Simulation summary

When the (010) La3Ni3Ge2 surface (Cmcm) (10.3 Å slab) is calculated with r²SCAN, the γ_surf is 0.89 J/m2.
When a substitutional beryllium impurity at the tin site in Ta3Sn (Pm-3n) (1 of 8 replaced) is calculated with r2SCAN+SOC, the D(E) averaged from about 0.4 eV below to about 0.4 eV above EF is 0.978 states/eV per atom.
We ran OFR2 on Co2Ge (P4/nmm) and found that its net magnetic moment μ is 0.68 Bohr magnetons per atom.
When SrLaAgSe3 (P21/m) is calculated with WC, the harmonic average of the effective mass of holes over crystal directions is 0.473 m_0.